At the DFT (r2SCAN) level, ZnNb3Ti6 (space group P2_1/m) shows a nearest neighbours (Ti–Zn) of 2.70 Å, a nearest neighbours (Ti–Nb) of 2.71 Å and a nearest neighbours (Ti–Ti) of 2.80 Å.
At the DFT (r2SCAN) level, PtPd4Ti2 (space group C2/m) shows a nearest neighbours (Ti–Pd) of 2.69 Å, a nearest neighbours (Ti–Pt) of 2.69 Å and a nearest neighbours (Pd–Pd) of 2.71 Å.
According to DFT (r2SCAN), Ga2Ir2CoFeTi2 (space group P-4m2) has a nearest neighbours (Co–Ga) of 2.59 Å, a nearest neighbours (Ir–Ga) of 2.59 Å, a nearest neighbours (Ti–Fe) of 2.59 Å and a nearest neighbours (Ti–Ir) of 2.59 Å.
According to DFT (r2SCAN), VFe6Al5 (space group C2/m) has a nearest neighbours (Fe–Al) of 2.45 Å and a nearest neighbours (V–Fe) of 2.48 Å.
According to DFT (r2SCAN), Ti3VNi2 (space group Pmma) has a nearest neighbours (Ti–Ni) of 2.50 Å and a nearest neighbours (Ti–V) of 2.63 Å.
According to r²SCAN+rVV10, AgErRaTe3 (space group Cmcm) has a nearest neighbours (Ag–Te) of 2.78 Å, a nearest neighbours (Er–Te) of 3.07 Å and a nearest neighbours (Ra–Te) of 3.55 Å.
At the DFT (r2SCAN) level, Ca6PdAg5 (space group Cmmm) shows a nearest neighbours (Ca–Pd) of 3.10 Å and a nearest neighbours (Ca–Ag) of 3.13 Å.
At the DFT (r2SCAN) level, RuCdPb2O6 (space group P2_1/c) shows a nearest neighbours (Ru–O) of 1.94 Å, a nearest neighbours (Cd–O) of 2.28 Å and a nearest neighbours (Pb–O) of 2.37 Å.
At the r²SCAN+rVV10 level, TaCrTe4 (space group C2/m) shows a nearest neighbours (Cr–Te) of 2.73 Å and a nearest neighbours (Ta–Te) of 2.77 Å.
At the r²SCAN+rVV10 level, C18H30CoN8O10 (space group P-1) shows a nearest neighbours (O–H) of 0.98 Å, a nearest neighbours (N–H) of 1.01 Å, a nearest neighbours (C–H) of 1.08 Å, a nearest neighbours (C–O) of 1.26 Å, a nearest neighbours (C–N) of 1.28 Å and a nearest neighbours (C–C) of 1.39 Å.
According to DFT (r2SCAN), Cr2AlNaO8 (space group C2/m) has a nearest neighbours (Cr–O) of 1.59 Å, a nearest neighbours (Al–O) of 1.88 Å and a nearest neighbours (Na–O) of 2.43 Å.
At the DFT (r2SCAN) level, Cu3RhSc4 (space group Pmmm) shows a nearest neighbours (Sc–Rh) of 2.78 Å and a nearest neighbours (Sc–Cu) of 2.80 Å.